First-principles data

DFT-PBE predicts that Au2Ti (space group I4/mmm) (+1.6% biaxial strain in the (001) plane) has a magnetic moment per atom of 0.10 Bohr magnetons per atom. optB86b-vdW predicts that VSeS (space group P-6m2) (on the lattice of WSeS) has a magnetic moment per atom of 0.27 Bohr magnetons per atom.